{"formula": "iPrOH adsorbed on bare NiSi(010), in the setting Pnma, whose b is the shortest axis", "case": "coverage 0.89 per nm², intact", "xc": "rev-vdW-DF2", "remark": "the thin slab distorts; the surface is metastable, as it has a lower form", "min. d(O–Si), adsorbate O to surface Si [Å]": 1.88}
{"formula": "self-trapped hole center in the peroxide configuration (q = +2) in amorphous In-Ga-Zn oxide (2:1:1 cation ratio)", "case": "on atoms no more than a few Å from an O site at the VB top that originally had 1.90 Å Zn–O, 1.97 Å Ga–O and 2.05 Å In–O bonds", "xc": "DD-PBE0", "remark": "a learned potential made the glass; not checked against measurements, and a related check on crystals missed; a single hole may be bound too weakly; one site in one model", "correlation energy U [eV]": -0.57}
{"formula": "oxygen vacancy near the SiO2/Si(110) interface", "case": "3.5 Å deep in the a-SiO2 layer measured from interface 1, bonded to 2 Si", "xc": "TASK", "remark": "one site in one model; one charge is only metastable; not converged with the cell's size; the same calculation in HSE06 missed its lab check", "ε(+2/+1) − E_VBM, Si [eV]": -1.03, "ε(+2/0) − E_VBM, Si [eV]": -1.57}
{"formula": "the aqueous cleavage of the Sn-O bond of Sn(OH)3-OSn(OH)3 (a cluster model of SnO2) by F⁻", "case": "2 further explicit waters, etchant at 1 mol/L, a path on which the metal first binds the new group", "xc": "LC-ωPBE-D3(BJ)/SMD//B3LYP-D4", "remark": "this method missed its lab check; includes the metal's uptake of water; the metal may hold too few waters; forms with a further bridge, which can be much lower, were left out", "ΔG_RC relative to isolated reactants (T = 25 °C) [kJ/mol]": -57.1, "G_rel of the Sn–F bond-forming, H-transfer transition state TS1 (25 °C, zero at separated reactants) [kJ/mol]": -44.4, "G(intermediate) − G(separated reactants) at 25 °C (bond intact, new non-aqua ligand on the metal) [kJ/mol]": -101.4, "Gibbs free energy of TS2 (Sn–O bond cleavage) relative to the separated reactants at 25 °C [kJ/mol]": -57.8, "G_rel of the product complex (25 °C, reference: infinitely separated reactants) [kJ/mol]": -67.5}
{"formula": "HO2⁻-mediated Ge–Ge bond oxidation of the Ge model cluster Ge(GeH3)2F–GeH3 in water", "case": "microsolvated by 3 additional H2O, c(etchant) = 1 mol/L, oxidation in multiple steps", "xc": "PBE0-D3(BJ)/SMD//B3LYP-D4", "remark": "this method missed its lab check", "ΔG_RC relative to isolated reactants (T = 25 °C) [kJ/mol]": 20.3, "ΔG(separated reactants → intermediate adduct) at 25 °C [kJ/mol]": -0.5, "ΔG(TS2) vs. separated reactants (Ge–O forming, Ge–Ge and O–O breaking, 25 °C) [kJ/mol]": 64.3, "G_rel of the product complex (25 °C, reference: infinitely separated reactants) [kJ/mol]": -348.0}
{"formula": "gas-phase reaction Al(CH3CH(CH3)O)(CH3)2 + Si(OH)(OSiH3)3 → Al(CH3CH(CH3)O)(CH3)(OH) + Si(CH3)(OSiH3)3", "case": "second reactant: a molecular model of a lone silanol; surface modeled: silica", "xc": "PBE0-D3(BJ)//ωB97X-D3(BJ)", "remark": "not checked against measurements", "ΔH‡(298 K) relative to separated reactants on the singlet surface [kJ/mol]": 12.8}
{"formula": "CH3CH(CH3)NCH2(ads) → CH3CH(CH3)NCH(ads) + H(ads) on the Ni(111) surface", "xc": "harmonic transition-state theory on rev-vdW-DF2", "remark": "this method missed its lab check on barriers", "base-10 logarithm of the forward reaction rate constant in s⁻¹ at 200 °C": 11.8, "base-10 logarithm of the forward reaction rate constant in s⁻¹ at 300 °C": 12.0, "base-10 logarithm of the forward reaction rate constant in s⁻¹ at 400 °C": 12.2, "base-10 logarithm of the per-site reverse rate constant in s⁻¹ at 300 °C and unit coverages": 7.0, "base-10 logarithm of the reactive sticking coefficient at 300 °C": 0.0}
{"formula": "fluorinated β-Ga2O3(010), with 11.6 F per nm²", "case": "reaction Ga* + NMe3(g) → Ga(NMe3)* at a top Ga atom (originally bonded to 3 F and 2 O), 1.37 nm² cell", "xc": "ωB97M-V//r2SCAN+rVV10", "remark": "not checked against measurements; the surface is metastable, as it has a lower form", "energy of reaction for ligand uptake [eV]": -1.89}